| formula | symmetry | system | functional | remark | result | experiment |
|---|---|---|---|---|---|---|
| half-Heusler YAuSn | F-43m | neutral Sn-on-Au antisite, 24-atom cell, from the pure elements | r2SCAN meta-GGA | - | defect formation enthalpy ΔHf 3.35 eV | - |
| TaGa₂Al | - | (100)-oriented film, thickness ≈ 8 Å, Tl substituted for the outermost Al | optB86b-vdW | - | electron work function 4.52 eV | - |
| Ba₂SrSn₃O₉ | P-3m1 | - | DFT-LDA | - | effective mass of electrons 0.19 mₑ | - |
| D023 ZrAl3 | I4/mmm | neutral Al vacancy (site 3 of 3), 32-atom cell | DFT (PBEsol) | - | density of states within about 0.4 eV of the Fermi energy 0.295 states/eV per atom | - |
| scrutinyite-type SnO₂ | - | - | LAK | doubtful: it includes the strain energy of another functional's geometry | E_f -2.02 eV per atom | SnO2 (tetragonal, P42/mnm): formation enthalpy -577.63 kJ/mol (298 K) |
| Ru₃Ga | P6₃/mmc | Si substitutional on Ga, substituted fraction x = 1/6 | DFT (PBE) | - | substitution energy E_sub -0.52 eV | - |
| ZrC | - | (001)-oriented film, slab thickness of about 9 Å | DFT-LDA | - | theoretical band gap Eg 0.00 eV | - |
| SiC | P3m1 | N substitutional on C (site 5 of 5), substituted fraction x = 1/20 | DFT (PBEsol) | - | a 3.077 Å; c-axis lattice parameter 12.56 Å; average distance from the dopant site to its 4 nearest neighbors 1.918 Å; volume change per atom -0.494 % | - |
| ZrMo₂S₆ | Cm | ultrathin sheet, 2 ML | DFT (PBE) | - | density of states within about 0.2 eV of the Fermi energy 0.582 states/eV per atom | - |
| Si₅GeP₆ | - | ultrathin sheet | DFT (PBE) | - | ionisation energy 5.82 eV | - |
| Ca2NH | P-3m1 | neutral H vacancy, 36-atom cell, from the pure elements | DFT (PBEsol) | - | defect formation enthalpy ΔHf 1.06 eV | - |
| alpha-ThSi2-type LaSi₂ | I4₁/amd | - | DFT (PBE) | - | a 4.343 Å; c-axis lattice parameter 13.83 Å; density ρ 4.967 g/cm³; nearest-neighbor distance averaged over all atoms 2.620 Å; closest atom–atom distance 2.356 Å | a = 4.31 Å, density 5.1 g/cm³ |